At the r2SCAN+D3(BJ) level, monoclinic HfSnS4 in C2/c shows an electron effective mass of 0.60 electron masses.
At the LDA level, monoclinic HgZn2S3 in P2_1 shows an electron effective mass of 0.09 electron masses.
According to r2SCAN, rhombohedral K3Na3AsP2H3 in R3 has an electron effective mass of 0.29 electron masses.
According to HSE12, Hf3PtS8 in P2/m has an electron effective mass of 0.66 electron masses.
According to PBEsol, orthorhombic BaSn2O3 in Cmcm has an electron effective mass of 0.19 electron masses.
At the r2SCAN level, Li3AgCd2Ge2Se6Te2 in P1 shows an electron effective mass of 0.17 electron masses.
At the r2SCAN+rVV10 level, a 2D sheet of monoclinic Hf3TiS3Se5 in Pm (2 layers) shows an electron effective mass of 0.41 electron masses.
According to TASK, Zn4As5P3 in P1 has an electron effective mass of 0.53 electron masses.